RbAs3O6 in P-1, #2 / HSEsol / calculated least direct gap 5.07 eV / calculated band gap with spin-orbit coupling 5.03 eV / density 3.87 g/cm³ / energy above competing phases 25 meV/atom
YCuTh2O5Se in P4/nmm / r²SCAN / density 8.37 g/cm³ / energy above competing phases 14 meV/atom / cohesive energy 7.03 eV/atom
Li4TeO5 in P-1, #2, (11-1) surface plane / r²SCAN / surface energy 0.78 J/m²
Na6O(CO3)2 in R-3, (10-11) surface / r²SCAN / surface energy 0.29 J/m²
Au4Cd2In in I4/mmm, #139 / r²SCAN / formation energy -0.17 eV per atom
W3ReGa2C in Fd-3m, #227, (111) surface plane / PBEsol / surface energy 1.86 J/m²
KB9As2P8 in C222, #21 / HSE06 / calculated least direct gap 2.07 eV
Sm2O2(CO3) in C2/c, #15, ion: Cu, by: interstitial, directions: 1 / r2SCAN (on a learned potential's structures, which DFT didn't relax again where its forces were small, with any size correction from that potential's own relaxations) / migration barrier for interstitial Cu along the easiest path 2.27 eV
InRe3N6 in P6322 / r²SCAN / volume 11.8 Å³ per atom
Mn2In2Ti4N5 in P-3m1, #164 / r²SCAN / formation energy -1.27 eV per atom
LiAgCdAl2S5 in C222, Pd on Ag's site / r2SCAN+rVV10, against HSE06's band edges / defect's donor level, below the conduction-band bottom 2.62 eV / defect's acceptor level, above the valence-band top 2.12 eV / defect's deepest level, from the nearer band edge 1.20 eV / peak energy of the acceptor's emission 1.37 eV / defect's classical barrier to capture 0.63 eV
Cs4SnF3 in I-43m, (100) surface / r²SCAN / semilocal ionisation energy 2.31 eV / semilocal electron affinity -0.01 eV
MoZn in Cmme, #67, (001) surface plane / PBEsol / work function 4.44 eV
NaBa14GdNi16O32 in Pm, #6 / r2SCAN+U (remark: the magnetic order is undecided) / largest atomic moment 6.86 μB / magnetisation 0.08 T / lead of parallel spins over the best other order 0.0 meV per magnetic atom
Hf24(CN)CN29 in P1, #1 / r2SCANh / volume 10.8 Å³ per atom
TaVO4 in I-4m2, (100) surface / r²SCAN (remark: may be polar) / surface energy 1.13 J/m²